Simulation summary

Zn₂SnO₄ (P₄₁₂₂) containing 7.7×10²⁰ cm⁻³ substitutional Sb on Zn sites (3.12% site fraction), dopants: neutral and periodic, site neighbors: 4 O, lattice: undoped r2SCAN, site symmetry: 2, SOC: off; r2SCAN (remark: not checked against measurements; one dopant per cell can't show mixed charge states); no. of mobile electrons per dopant atom: 1
CdS:I (wurtzite, P6₃mc) with I replacing 1.39% of the S atoms (2.8×10²⁰ cm⁻³), periodically arranged neutral impurities, cell dimensions from r2SCAN+rVV10 for the undoped crystal, no spin-orbit interaction; TASK on r2SCAN geometries (remark: not checked against measurements); no. of mobile electrons per dopant atom: 1